formula  space group  functional  K0 [GPa]
HgCs₂S  Fm3̄m  PET-OMAD-S+D3(BJ) (machine-learned potential)  23